First-principles data

* WMoRu in P4/nmm: LDA N(E) within ~0.2 eV of E_F 0.707 states/eV per atom
* AlIrRhTa in #47: HSEsol N(E) within ~0.2 eV of E_F 0.441 states/eV per atom, mean Fermi speed 5.382 10⁵ m/s
* MoCl3 in #167: GW (G0W0@r2SCAN) (remark: not the ground state; doubtful: differences from other cells or methods may come from unequal k-meshes, smearings or other settings) calculated energy band gap 2.47 eV
* InFe2MoN in #123: r²SCAN net magnetization 0.82 μB/atom
* RuMo2Ti2 in #139: RPA@r2SCAN enthalpy of formation -0.39 eV atom⁻¹
* Mg2GeO4 in #227, +1.2% uniaxial strain along [001]: r²SCAN energy difference ΔE with respect to the unstrained lattice 0.852 meV/atom, uniaxial stress σ (positive in tension) 2.737 GPa
* Sr2P2O7 in #12: r²SCAN static dielectric constant 7.8 [observed: Sr2P2O7 (α, Pnma): static permittivity = 7.1 (ceramic, microwave frequency)]
* Ta4Nb4NiPd3 in I4mm: PBEsol enthalpy of formation -0.23 eV atom⁻¹
* ordered Hf0.5Zr0.5SSe in #8: rVV10 (remark: without LO-TO splitting) highest Γ-point phonon frequency 293 cm⁻¹
* Ir2RbAs2 in #139: LDA V/N 21.0 Å³/atom
* Ti3NbN4 in #47: PBEsol enthalpy of formation -1.74 eV atom⁻¹
* AlGa4N4As in #119: PBEsol (remark: without LO-TO splitting) highest Γ-point phonon frequency 654 cm⁻¹
* SnHf3O8 in #215: r²SCAN calculated E_g^dir 4.750 eV
* ordered Hf0.5Ti0.5Ge2 in #38, +2.4% biaxial strain in the (001) plane: LDA (VWN) N(E) within ~0.2 eV of E_F 0.358 states/eV per atom
* ordered PbCdS0.5Se1.5 in #6, +2.4% shear strain between [001] and [010]: HSE06 calculated E_g^dir 1.130 eV, energy difference ΔE with respect to the unstrained lattice 0.932 meV/atom, τ_shear 0.488 GPa
* InBSb2 in #115, -0.8% uniaxial strain along [001]: LDA N(E) within ~0.2 eV of E_F 0.103 states/eV per atom, energy difference ΔE with respect to the unstrained lattice 0.330 meV/atom, uniaxial stress σ (positive in tension) -0.630 GPa